Simulation summary

1. Ba4Cu5O14Sm2Ta in No. 127: r2SCAN mean atomic volume 14.0 Å³ per atom
2. AlIn2N3 in No. 36: r2SCAN+rVV10 mean atomic volume 13.5 Å³ per atom
3. CuHf3S6 in No. 162: r2SCAN mean atomic volume 19.9 Å³ per atom
4. Cu4RaSe3 in No. 63: r2SCAN mean atomic volume 20.7 Å³ per atom
5. ClCrS in No. 59: r2SCAN+rVV10 mean atomic volume 19.9 Å³ per atom
6. Ba2CeO4 in No. 55: r2SCAN mean atomic volume 18.6 Å³ per atom
7. Br2Se2Ta in No. 12: r2SCAN+D4 mean atomic volume 26.1 Å³ per atom
8. CuMo7O32Ta8 in No. 69: r2SCAN+U mean atomic volume 11.9 Å³ per atom